Computed values

Q: What does GGA-PBEsol give for Mn3NiSn8 (P422) (remark: not the ground state; doubtful: the cell and its end members may not have kept one structure)?
A: The alloy formation enthalpy from the I4/mcm parent compounds NiSn2 and MnSn2 is 20.06 meV per atom.